Calculated properties

| Crystal | Symmetry | System | Method | Result |
|---|---|---|---|---|
| Nb₁₃W₃ intermetallic | #38 | V_Nb× (site 3 of 7), supercell size: 32 atoms | DFT (r2SCAN) | density of states N(E) averaged over approximately EF ± 0.4 eV 1.082 states/eV per atom |
| chalcopyrite ZnSnN2 | I-42d | - | DFT (r2SCAN) | lattice parameter along the a axis 4.747 Å; c-axis length 9.569 Å |